With DFT (r2SCAN), we obtain for Ga2Al2BAs5 (P1) (P1 order with 53% unlike pairs) an E$_f$ of -0.36 eV atom⁻¹.

Calculations on Rh$_3$Li$_2$NaS$_6$ (R$\bar{3}$) (+1.6% uniaxial strain along [0001]) with hybrid DFT (HSE06) yield an average volume per atom of 16.6 Å³ per atom.

With DFT (r2SCAN), we obtain for HfNb$_3$O$_8$ (Pmmm) (-1% uniaxial strain along [100]) an a of 2.990 Å, a lattice parameter b of 6.886 Å, a c lattice constant of 6.966 Å, a D$_{calc}$ of 6.775 g/cc, an average nearest-neighbor distance of 2.029 Å and a minimum first-shell coordination distance d$_{min}$ of Hf of 2.050 Å.

Calculations on Y$_3$MnAl$_3$Ga$_2$ (P-62m) (on the lattice of Y3MnAl3Si2) with optPBE-vdW yield a DOS near E$_F$ (about ±0.2 eV) of 0.512 states/eV per atom, a spin polarisation in the vicinity of the Fermi level of -44.83 % and a highest spin magnetic moment among all atomic sites of 2.550 Bohr magnetons.

With DFT (LDA), we obtain for Cu$_4$Ti (I4/m) (+4.5% biaxial strain in the (001) plane) a DOS near E$_F$ (about ±0.2 eV) of 0.449 states/eV per atom.

With r2SCAN0, we obtain for ordered Sn$_{0.5}$Ge$_{0.5}$Se$_{0.25}$Te$_{0.75}$ (Pm) (+1.6% uniaxial strain along [010], other dimensions held) a theoretical direct band gap of 1.616 eV.

With DFT (r2SCAN), we obtain for In$_2$SSe$_2$ (I4$_1$md) (at 2 GPa) a median photon energy hν for optical transitions of 5.696 eV.

Calculations on In$_2$AgAu$_2$Co (R3m) (on the lattice of PdAu2AgIn2) with DFT-PBEsol yield a DOS near E$_F$ (about ±0.2 eV) of 0.798 states/eV per atom, a spin polarisation in the vicinity of the Fermi level of -53.36 % and a highest spin magnetic moment among all atomic sites of 1.672 Bohr magnetons.

Calculations on GaCu$_2$CoSc$_4$ (R$\bar{3}$m) (+2.4% biaxial strain in the (10-10) plane, other dimensions held) with SG4 yield a DOS near E$_F$ (about ±0.2 eV) of 0.661 states/eV per atom.

With PET-OMat-S (machine-learned potential), we obtain for GaFe$_7$N$_2$ (P4/mmm) (remark: without LO-TO splitting) a highest Γ-point phonon frequency of 630 cm⁻¹.

Calculations on C$_8$H$_5$ClN$_4$ (P$\bar{1}$) (at 4.5 GPa) with MACE-MPA-0+D3(BJ) (machine-learned potential) (remark: without LO-TO splitting) yield a highest Γ-point phonon frequency of 3176 cm⁻¹.

Calculations on nickel carbide (Ni$_3$C) (P6$_3$22) with SevenNet-l3i5 (machine-learned potential) yield an average volume per atom of 9.9 Å³ per atom.